First-principles data

* Ca5Ge3H in I4/mcm: PET-OMAD-S (machine-learned potential) cell volume per atom 23.2 Å3/atom
* NbSiC2 in P3m1: PBEsol (remark: doubtful: it includes the strain energy of another functional's geometry) ΔH_f 0.13 eV per atom
* SnAsF in P3m1: optB88-vdW cell volume per atom 22.5 Å3/atom
* Mg2ZrTiO6 in I4mm, at 5 GPa: SevenNet-0 (machine-learned potential) cell volume per atom 13.1 Å3/atom
* Ba2BiTaO6 in Pmm2: revPBE CBM effective mass 1.30 m_0
* Nb6V4Pt5 in P42/mnm: PBE magnetization M 0.00 μ_B/atom
* Rb2LaV2O7 in P-1: PBE+U ΔH_f -2.69 eV per atom
* Ti3NbCo8 in R3m: SevenNet-l3i5 (machine-learned potential) ΔH_f -0.32 eV per atom